According to DFT-r2SCAN, the Σ9 (114)[1-10] symmetric tilt grain boundary in fcc Cu (pulled along its normal at 0 K with the lateral lattice held, 54-site bicrystal 2.5 Å across at its narrowest with boundaries 12 Å apart, 450 eV cutoff) (remark: a lower structure of the boundary may exist; the cell's two boundaries interact; a rearranged structure's, as its atoms slid first) has a mean in-plane stress at the peak normal stress, tension positive of 10.8 GPa and a shear traction on the boundary plane at the peak normal stress of 0.5 GPa.